Q: What does DFT-HSE06 give for Y3Pt2Ni(110) (No. 123) (12.1 Å thick film)?
A: The work function is 3.20 eV.

Q: What does DFT-HSE06 give for D022 MoNi3(100) (No. 139) (5.3 Å thick film)?
A: The work function is 4.62 eV.

Q: What does DFT-r2SCAN give for Rh4NiIn5(101) (No. 123) (9.2 Å thick film)?
A: The work function is 3.94 eV.

Task: estimate the DFT-r2SCAN result for CeOBiS2(100) (No. 129) (8.1 Å thick film).
Answer: work function 3.86 eV

Q: What does DFT-PBEsol give for the (11-20) surface of Rh3NiAl6 (P3m1) (8.2 Å film)?
A: The work function is 4.70 eV.

Task: estimate the vdW-DF-cx result for a (100) film of SrPd2P4 (about 10 Å thick (on the ordered crystal's own axes)).
Answer: work function 4.35 eV

Task: estimate the DFT (LDA) result for HfCu2Si2(100) (No. 139) (3.7 Å thick film).
Answer: work function 4.37 eV

Q: What does DFT (LDA) give for WMoAl2(110) (No. 99) (9.1 Å thick film)?
A: The work function is 4.70 eV.

Task: estimate the DFT-PBEsol result for a (11-20)-oriented slab of WMoGe2 (thickness of about 10 Å, with substitution of the outermost Ge by Si).
Answer: work function 4.28 eV

Q: What does DFT-HSE06 give for Ti2CSb(10-10) (No. 194) (5.6 Å thick film)?
A: The work function is 3.19 eV.

Task: estimate the DFT-HSE06 result for IrCoPtAl(110) (No. 99) (7.8 Å thick film).
Answer: work function 4.78 eV

Task: estimate the DFT-r2SCAN result for a (10-11)-oriented slab of Cr2Rh2C (ca. 9 Å thick, in the ordered crystal's own setting, outermost Cr sites occupied by Fe) (remark: doubtful).
Answer: work function 4.73 eV